DFT results

TiSHCl [R3m], -1.6% isotropic strain within the (0001) plane by HSE06+D3 -> electron effective mass m* 1.37 m_e
Mg7Se5Te2 [R3m] by SCAN -> electron effective mass m* 0.21 m_e
hexagonal delafossite YCuO2, -4.5% isotropic strain within the (0001) plane by DFT (LDA) -> electron effective mass m* 0.63 m_e
Rb2Ag2ZrSe4 [C222], at a pressure of 1 GPa by DFT-r2SCAN -> electron effective mass m* 0.39 m_e
C6H6IP [P21/m], -1.6% uniaxial strain along [010] by r²SCAN+D3(BJ) -> electron effective mass m* 1.25 m_e
ScInAl2N4 [P4/mmm] by SCAN -> electron effective mass m* 0.28 m_e
C14H12O8S4 [P-1] by rVV10 (remark: doubtful) -> electron effective mass m* 3.22 m_e
Ba2AuO2Br [R-3m] by DFT-r2SCAN -> electron effective mass m* 0.66 m_e
C5FeS5 [C2/c] by rVV10 -> electron effective mass m* 2.85 m_e
LiCd2GaSe3S [Cc] by DFT-PBEsol -> electron effective mass m* 0.14 m_e
C7H5As [Pc] by rVV10 -> electron effective mass m* 1.82 m_e
GeS2 [P42/nmc], at a pressure of 4 GPa by HSE06+D3 -> electron effective mass m* 0.25 m_e
Rb3CoH6 [Fm-3m] by DFT (LDA) -> electron effective mass m* 0.65 m_e
Pb2Ti4O9F2 [C2/m], +2% (010) biaxial strain, out-of-plane dimension fixed by optB88-vdW -> electron effective mass m* 1.56 m_e
SrSnSe2 [Cm] by DFT-PBEsol (remark: doubtful: the gap is so narrow that the bands may be inverted) -> electron effective mass m* 0.13 m_e
C14H14N4O6 [P-1], at a pressure of 3 GPa by r²SCAN+D3(BJ) (remark: doubtful) -> electron effective mass m* 3.15 m_e
BaNiO3 [P63mc] by DFT-PBEsol -> electron effective mass m* 1.32 m_e
NaO2Br [C2/c], with the lattice vectors of NaO2Cl by DFT-r2SCAN -> electron effective mass m* 0.67 m_e
BNH2 [P43212], at a pressure of 0.5 GPa by HISS -> electron effective mass m* 1.50 m_e
hexagonal HgO, under uniaxial strain of +2% in the [11-20] direction by HSE06+D3 (remark: doubtful: two programs disagree under rev-vdW-DF2) -> electron effective mass m* 1.20 m_e
HfTi3Si2C6 [P3m1] by TASK -> electron effective mass m* 0.74 m_e
BiSeI [P21/m], +1% isotropic strain within the (100) plane by LAK -> electron effective mass m* 0.27 m_e
Cu2SiSe3 [P21/c], -0.75% biaxial strain in the (001) plane by DFT-r2SCAN -> electron effective mass m* 0.17 m_e
Mg2Zn3O5 [Imm2] by DFT-PBEsol -> electron effective mass m* 0.24 m_e
ZrTi2Pt3Si3 [P3m1], -2% isotropic strain within the (0001) plane by HLE16 -> electron effective mass m* 0.46 m_e
chalcopyrite AgGaSe2 by DFT-PBEsol (remark: doubtful: the gap is so narrow that the bands may be inverted) -> electron effective mass m* 0.04 m_e
CaTiAs2O8 [C2/m] by WC (remark: doubtful) -> electron effective mass m* 1.16 m_e
W2Mo2Se3Te5 [Cm] by rev-vdW-DF2 (remark: doubtful) -> electron effective mass m* 0.51 m_e
ZnAl2O4 spinel, [001]–[110] shear strain: +3% by DFT-HSE06 -> electron effective mass m* 0.37 m_e
Ga4TaNb3O16 [C2], under uniaxial strain of -1.2% in the [001] direction by DFT-r2SCAN (remark: doubtful) -> electron effective mass m* 1.10 m_e
MoMnCl5 [C2/c] by DFT-PBEsol (remark: doubtful) -> electron effective mass m* 1.34 m_e
PbCd2SSe2 [Cm] by SCAN (remark: doubtful) -> electron effective mass m* 0.73 m_e